crystal  system  method  remark  electric quadrupole coupling constant C_Q of the O-17 nucleus [MHz]
underdense amorphous InGaZnO$_4$ of density 4.75 g/cm³  O atom (bonded to 2 Ga and 1 Zn; 3.52 Å from the defect) at an O vacancy (charge +2; the missing O was bonded to 1 In, 1 Ga and 1 Zn; nearest metals Zn at 1.9 Å, In at 2.2 Å, Ga at 2.5 Å, Ga at 3.2 Å and Ga at 3.3 Å)  LAK on r2SCAN geometries  such values missed their lab check; a learned potential made the glass  -4.68